First-principles data

Formula	Case	Theory	Remark	Result
hydroxylated m-HfO₂(1̄11) slab with 2.3 singly coordinated and 2.3 bridge-bonded OH groups per nm² of surface	Cl atom (in Cl4Mo; bonded to Mo, and to Hf of the surface; Cl-Mo 2.61 Å, Cl-surface Hf 2.57 Å) of the adsorbed product of the step O-H* + MoCl5 → O-MoCl4* + HCl, at a coverage of 0.76/nm²	r2SCAN on r2SCAN+rVV10 geometries	the product may have lower forms	Bader charge of Cl (ground state) -0.64 e; Bader charge of Cl (with the core hole, counting its charge) 0.04 e; adsorbate's gain of Bader electrons with the core hole (which overstates the charge transfer) 0.28
C solute at the (112̄3)[11̄00] STGB in hcp Ru	interstitial solute, areal density 1.21 nm⁻²	LAK + Landauer transport	the same calculation in r2SCAN missed its lab check on pure metals' clean boundaries; may not be converged	specific resistance added to the clean boundary's -0.035 fΩ m²; specific resistance 0.621 fΩ m²; mean electron reflection probability 52.1 %; Landauer conductance per area 0.8381 ×10¹⁵ S/m²
low-density non-crystalline InGaZnO₄ (mass density 5.24 g/cm³)	metal with a share of the trapped electrons at an O vacancy (charge 0)	r²SCAN	such values missed their lab check, which had only other elements; a learned potential made the glass; some sites include a lasting rearrangement of the glass	size of the quadrupole coupling C_Q of ¹¹⁵In (mean over 19 sites where that is In) 329 MHz; size of the quadrupole coupling C_Q of ¹¹⁵In (lowest of 19 sites where that is In) 183 MHz; size of the quadrupole coupling C_Q of ¹¹⁵In (highest of 19 sites where that is In) 515 MHz; scatter (1σ) of the size of the quadrupole coupling C_Q of ¹¹⁵In (over 19 sites where that is In) 82 MHz; size of the quadrupole coupling C_Q of ¹¹⁵In (mean over the 9 sites where it's bonded to 3 O) 360 MHz; size of the quadrupole coupling C_Q of ¹¹⁵In (mean over the 9 sites where it's bonded to 4 O) 278 MHz
α-cristobalite SiO2(101) with 4.9 single silanols per nm²	etch step (*O)SiF3 + HF(g) → *OH + SiF4(g) (HF breaking the last Si-O back bond, with a neighbouring group of the surface as the proton's relay; once the site has reacted with 2 HF), 1.63 nm² cell	r2SCAN+rVV10	not checked against measurements	adsorption energy before reaction (negative if bound) -0.72 eV; reaction energy (from the separated reactants to the separated products) -0.14 eV; reaction energy (from the separated reactants to the separated products, at the best site found) -0.20 eV; reaction energy (from the separated reactants to the adsorbed products, before desorption) -0.53 eV; desorption energy of the gaseous product 0.38 eV